Computed values

| Crystal | Space group | System | Theory | Result |
|---|---|---|---|---|
| RbIF6 | R-3 | - | DFT (r2SCAN) | wavenumber of the lowest-lying optical phonon at the Brillouin zone centre (negative if imaginary) -86.65 cm^-1; average ε_∞ 2.352; orientationally averaged refractive index in the long-wavelength limit 1.534; n_e − n_o 0.027 |
| stannite Cu2ZnSiTe4 | I-42m | +1.2% biaxial strain in the (100) plane | DFT-PBEsol | wavenumber of the lowest-lying optical phonon at the Brillouin zone centre (negative if imaginary) 53.05 cm^-1 |
| Cs2CaMgSb2 | P-4m2 | - | PET-MAD-S 1.6 (machine-learned potential) | wavenumber of the lowest-lying optical phonon at the Brillouin zone centre (negative if imaginary) 48.31 cm^-1; average lattice thermal conductivity at room temperature 1.483 W/(m·K); lattice thermal conductivity perpendicular to the c axis at room temperature 1.739 W/(m·K); κ_L along the c axis at room temperature 0.971 W/(m·K); isotropic average of the lattice thermal conductivity tensor at room temperature in the absence of isotopic disorder 1.491 W/(m·K) |
| Nb3Mo | Fm-3m | - | PET-MAD-S 1.6 (machine-learned potential) | wavenumber of the lowest-lying optical phonon at the Brillouin zone centre (negative if imaginary) 160.4 cm^-1 |
| KNa4CuO2Se | P4/mmm | uniaxial strain ∥ [001]: +1.5% | DFT-PBEsol | wavenumber of the lowest-lying optical phonon at the Brillouin zone centre (negative if imaginary) 70.15 cm^-1; average ε_∞ 3.648; orientationally averaged refractive index in the long-wavelength limit 1.910 |
| HfS3 | P21/m | uniaxial strain ∥ [010]: +3% | HSE06+D3 | wavenumber of the lowest-lying optical phonon at the Brillouin zone centre (negative if imaginary) 70.17 cm^-1 |
| Ta2PtAl3 | R-3m | - | PET-MAD-S 1.6 (machine-learned potential) | wavenumber of the lowest-lying optical phonon at the Brillouin zone centre (negative if imaginary) 80.17 cm^-1 |
| CaTi2N3 | Immm | - | MACE-MPA-0 (machine-learned potential) | wavenumber of the lowest-lying optical phonon at the Brillouin zone centre (negative if imaginary) 123.0 cm^-1 |
| NiSbO2 | C2221 | uniaxial strain ∥ [100]: +3% | DFT-PBEsol | wavenumber of the lowest-lying optical phonon at the Brillouin zone centre (negative if imaginary) 66.27 cm^-1 |
| AuSn2 | Pnnm | - | PET-OMat-S (machine-learned potential) | wavenumber of the lowest-lying optical phonon at the Brillouin zone centre (negative if imaginary) 35.54 cm^-1 |
| Y2AsN | P4/mmm | at a pressure of 10 GPa | DFT (r2SCAN) | wavenumber of the lowest-lying optical phonon at the Brillouin zone centre (negative if imaginary) -157.2 cm^-1 |
| Li2PbGeS4 | I-42m | uniaxial strain ∥ [001]: -2.4% | DFT (r2SCAN) | wavenumber of the lowest-lying optical phonon at the Brillouin zone centre (negative if imaginary) 24.83 cm^-1; average ε_∞ 6.729; orientationally averaged refractive index in the long-wavelength limit 2.594; n_e − n_o 0.051 |
| MgCd3HgTe5 | R3m | - | DFT (r2SCAN) | wavenumber of the lowest-lying optical phonon at the Brillouin zone centre (negative if imaginary) 18.48 cm^-1; average lattice thermal conductivity at room temperature 1.853 W/(m·K); lattice thermal conductivity perpendicular to the c axis at room temperature 2.235 W/(m·K); isotropic average of the lattice thermal conductivity tensor at room temperature in the absence of isotopic disorder 1.880 W/(m·K) |
| RbLiTeBr6 | P312 | - | HISS | wavenumber of the lowest-lying optical phonon at the Brillouin zone centre (negative if imaginary) 31.07 cm^-1 |
| MgSc2Pt2 | Immm | - | PET-OMat-S (machine-learned potential) | wavenumber of the lowest-lying optical phonon at the Brillouin zone centre (negative if imaginary) 90.44 cm^-1 |
| In2Te5 | I4/m | -1.5% biaxial strain in the (001) plane | PET-OMAD-S (machine-learned potential) | wavenumber of the lowest-lying optical phonon at the Brillouin zone centre (negative if imaginary) 39.26 cm^-1 |
| CdSc3O | Pm-3m | - | BLYP | wavenumber of the lowest-lying optical phonon at the Brillouin zone centre (negative if imaginary) 128.2 cm^-1 |
| wurtz-kesterite Ag2ZnSiS4 | - | uniaxial strain ∥ [001]: -3% | MACE-MPA-0 (machine-learned potential) | wavenumber of the lowest-lying optical phonon at the Brillouin zone centre (negative if imaginary) 30.05 cm^-1 |
| NiAs-type AlAs | P63/mmc | - | hybrid DFT (HSE06) | wavenumber of the lowest-lying optical phonon at the Brillouin zone centre (negative if imaginary) 164.0 cm^-1 |
| W2AuPd3 | Pmm2 | uniaxial strain ∥ [001]: +1.6% | CHGNet 0.3.0 (machine-learned potential) | wavenumber of the lowest-lying optical phonon at the Brillouin zone centre (negative if imaginary) 39.53 cm^-1 |
| PdNi2InSb | P3m1 | at a pressure of 2.5 GPa | DFT-PBEsol | wavenumber of the lowest-lying optical phonon at the Brillouin zone centre (negative if imaginary) 91.27 cm^-1 |
| Mo2IrRh | P4/mmm | - | MACE-MPA-0 (machine-learned potential) | wavenumber of the lowest-lying optical phonon at the Brillouin zone centre (negative if imaginary) 92.07 cm^-1 |
| MgCd2HgSeTe3 | Cm | - | hybrid DFT (HSE06) | wavenumber of the lowest-lying optical phonon at the Brillouin zone centre (negative if imaginary) 27.50 cm^-1 |
| La2ZnGa | Pmm2 | - | hybrid DFT (HSE06) | wavenumber of the lowest-lying optical phonon at the Brillouin zone centre (negative if imaginary) 21.11 cm^-1 |